Calculated properties

| crystal | space group | method | intraband plasma frequency [eV] | root-mean-square Fermi velocity [×10⁵ m/s] | ρλ [×10⁻¹⁶ Ω m²] | smallest intraband plasma frequency [eV] | maximum plasma frequency [eV] | product of bulk resistivity and mean free path (ρ0λ) along the optimal axis [×10⁻¹⁶ Ω m²] |
|---|---|---|---|---|---|---|---|---|
| In₂La | Imma, #74 | r2SCAN | 2.84 | 4.55 | 29.6 | 2.65 | 3.10 | 28.4 |
| Pt₄TiMg₃ | Pmma, #51 | r2SCAN | 4.30 | 5.51 | 15.8 | 3.44 | 4.83 | 12.4 |
| In₃PtPdTi₃ | P-6, #174 | r2SCAN | 2.91 | 3.92 | 24.8 | 1.87 | 4.30 | 12.3 |
| Ga₄InAg₄ | P4₂/nmc, #137 | r2SCAN | 5.71 | 9.32 | 14.5 | 4.73 | 6.14 | 12.9 |